Calculated properties

## monoclinic Be1 Ra1 Se2 (#14)
DFT-HSE06 results
calculated direct band gap: 3.31 eV

## tetragonal Cr2 Si2 U1 (#139)
DFT-PBE results
D<sub>calc</sub>: 8.26 g/cm3
E<sub>hull</sub> (compound itself excluded from the hull): 106 meV/atom
atomization energy per atom: 4.97 eV/atom
electronic density of states at the Fermi level N(E<sub>F</sub>): 1.29 per eV per atom

## monoclinic F6 Sn1 Th1 (#11)
DFT-HSE06 results
calculated electronic band gap: 5.86 eV

## trigonal S6 Sn2 Zr1 (#162)
DFT-HSE06 results
calculated electronic band gap: 1.42 eV

## monoclinic F5 Mg1 Rh1 (#15)
DFT-r2SCAN results
calculated electronic band gap: 1.75 eV

## 6 um 3C-C with 4E15/cm3 doping
VASP (PBE) results
electrical breakdown voltage: 1310 V
v<sub>drift</sub> of electrons at breakdown: 1.67 10⁷ cm/s
hole ionization threshold: 6.28 eV

## orthorhombic Cu3 Se2 Ta1 Te2 (#35)
DFT-HSE06 results
calculated direct band gap: 2.41 eV

## CsCl-type YAu(100) surface
DFT-PBE results
surface energy per unit area: 1.10 J/m2

## LaNiGe (P4/nmm), (001) surface, no spin
r2SCAN+rVV10 results
surface energy per unit area: 0.60 J/m2

## rock-salt vanadium monohydride
DFT-r2SCAN results
atomic volume: 7.5 A^3/atom

## Ge: the Ge(001) surface with 1 O, 2 P and 2 H added, structure 4b2bb1
DFT-r2SCAN results
ΔE vs. initial structure: -0.55 eV

## orthorhombic B2 C3 Ce4 N1 (#38)
r2SCAN+rVV10 results
D<sub>calc</sub>: 7.13 g/cm3
E<sub>hull</sub> (compound itself excluded from the hull): 51 meV/atom
atomization energy per atom: 6.49 eV/atom
electronic density of states at the Fermi level N(E<sub>F</sub>): 0.35 per eV per atom

## RbKSi2H6 (Pm)
DFT-PBE results
D<sub>calc</sub>: 1.73 g/cm3
E<sub>hull</sub> (compound itself excluded from the hull): 3 meV/atom
atomization energy per atom: 2.57 eV/atom

## Pt3Cd (Pmma), (101) surface
DFT-PBE results
surface energy per unit area: 1.34 J/m2

## cubic Re1 S1 Te1 (#216)
DFT-HSE06 results
calculated direct band gap: 1.15 eV

## tetragonal Co2 Ni1 Ti1 (#123)
DFT-r2SCAN results
maximum magnetic moment on an individual atom: 1.36 μB
saturation magnetic polarisation J<sub>s</sub>: 0.46 T
magnitude of the spin polarization at the Fermi level: 88 %